DFT results

compound; theory; remark; σ[ε(0/-2) − EV] over sites [eV]
interstitial O in amorphous InGaZnO4 of low density (5.53 g/cm³); DD-PBE0; "a learned potential made the glass; not checked against measurements, and a related check on crystals missed"; 0.30